Calculations on Mg5Zr3 (No. 139) (-3% biaxial strain parallel to (001)) with HSE06 hybrid DFT yield a DOS near EF (about ±0.2 eV) of 0.764 states/eV per atom, a ΔE vs. the undeformed cell of 13.98 meV/atom and a mean in-plane normal stress in the tension-positive convention of -3.480 GPa.
With DFT-LDA, we obtain for Cu5Ni (No. 123) a DOS near EF (about ±0.2 eV) of 0.467 states/eV per atom.
With HSEsol, we obtain for NiPd3InSn (P3m1) a DOS near EF (about ±0.2 eV) of 0.335 states/eV per atom.
Calculations on Ni2AuSn2 (No. 156) with rSCAN yield a DOS near EF (about ±0.2 eV) of 0.382 states/eV per atom.